First-principles data

DFT-PBE predicts that Mg2CdZnTe4 [Pm] has a mean distance from the Te site to its 4 nearest neighbours of 2.797 Å.
TPSS predicts that orthorhombic YNbO₄ [Imm2] (remark: doubtful: it includes the strain energy of another functional's geometry) has an energy of formation of -3.0 eV/atom.
DFT (LDA) gives Pt2RuNiSi4 [Pm] (at 12 GPa) a density of states within about 0.2 eV of the Fermi level of 0.305 states/eV per atom.
Stillinger-Weber (force field) gives a nanosheet of WS₂ (uniaxially strained by -0.5% along a shortest lattice vector) (remark: without LO-TO splitting) a top optical phonon of 486 cm-1.
DFT-PBE predicts that orthorhombic GeSc₂Se₂Te₂ [Imm2] (remark: doubtful) has a hole mass (harmonic mean over directions) of 0.277 m_e.
SevenNet-0 (machine-learned potential) gives rhombohedral Eu₂OSe [R3̄m] a volume of 22 Å³/atom.
DFT-PBEsol gives a sheet of W3Se5S (+0.5% biaxial strain in its plane) a calculated smallest direct gap of 1.670 eV.
DFT-PBEsol gives orthorhombic La₂YTaO₇ [Cmmm] a volume of 14 Å³/atom.
DFT-PBEsol predicts that orthorhombic Mo₂AlNi [Pmm2] (at 8 GPa) has a lattice constant a of 2.654 Å, a lattice constant b of 4.312 Å, a lattice constant c of 4.689 Å, a density of 8.590 g/cm³ and a mean distance to the nearest neighbour of 2.557 Å.
PBE+D3(BJ) predicts that 1T-PdTe₂ has a lowest optical phonon at the zone centre (negative if imaginary) of 74.06 cm⁻¹.
MACE-MPA-0 (machine-learned potential) gives CsCaHfNbO6 [F-43m] a lowest optical phonon at the zone centre (negative if imaginary) of -154.6 cm⁻¹.
PET-OMAD-S+D3(BJ) (machine-learned potential) gives alpha-Li₃N a lowest optical phonon at the zone centre (negative if imaginary) of -110.1 cm⁻¹.
HSE06@PBE predicts that trigonal ordered Ga₀.₁₂₅Al₀.₈₇₅N [P3m1] (biaxial ε∥ = -0.75%, (0001) plane) has a calculated smallest direct gap of 4.731 eV.
Experimentally, TiN (Fm-3m) has a bulk modulus of 292 GPa. DFT-PBEsol predicts that rock-salt TiN [Fm-3m] has a bulk modulus of 304 GPa.
SevenNet-0 (machine-learned potential) gives PbBi [Pm-3m] an energy of formation of 0.0 eV/atom.
DFT-PBE gives rhombohedral LaYAl₂S₆ [R32] (biaxial ε∥ = +1.2%, (0001) plane) a calculated smallest direct gap of 1.361 eV.
MACE-MPA-0 (machine-learned potential) gives rhombohedral ordered Zn₀.₅Hg₀.₅S₀.₅Te₀.₅ [R3m] (fixed CdHgSTe cell) (remark: without LO-TO splitting) a top optical phonon of 206 cm-1.
DFT-PBE gives a sheet of NiO a lowest optical phonon at the zone centre (negative if imaginary) of 38.03 cm⁻¹.
DFT-PBE gives tetragonal CsGaRe₂O₆ [P4/mmm] (biaxial ε∥ = -3%, (001) plane) a calculated band gap of 0.0 eV.
DFT-PBE predicts that MgCdZn2O4 [Pm] has a lowest optical phonon at the zone centre (negative if imaginary) of 36.32 cm⁻¹.
HSE06@PBE gives Zr3Si3N8 [R3] (+2.4% biaxial strain in the (0001) plane) a calculated smallest direct gap of 3.785 eV.
DFT-PBEsol gives NaCl-type SnS (fixed PbS cell) a mean distance to the nearest neighbour of 2.947 Å and a mean distance from the Sn site to its 6 nearest neighbours of 2.947 Å.
PET-MAD-S 1.6 (machine-learned potential) predicts that Hf4ZrCN4 [R3m] (+2% biaxial strain in the (0001) plane) has an energy relative to the unstrained cell of 11.48 meV/atom and a mean in-plane stress, positive in tension of 7.648 GPa.
DFT-PBE gives orthorhombic Ta₃V [Cmmm] (fixed Ta₃Nb cell) a mean distance to the nearest neighbour of 2.785 Å and a mean distance from the V site to its 8 nearest neighbours of 2.815 Å.